We ran rev-vdW-DF2//r²SCAN+rVV10 on the reaction O-H* + MoO2Cl2 → O-MoO2Cl* + HCl at a full inhibitor layer of butylphosphonic acid (bound by BuPO3H2 + OH* → PC4H10O3* + H2O; 3.4 per nm²) on a-SiO2 (4.1 OH/nm²) (supercell area of 1.45 nm²) (remark: not checked against measurements; an unconfirmed saddle; one patch of a glass that a learned potential made; the slab has a lower form) and found that its transition-state energy (relative to the separated reactants) is 1.44 eV and its activation barrier (from the adsorbed state) is 2.10 eV.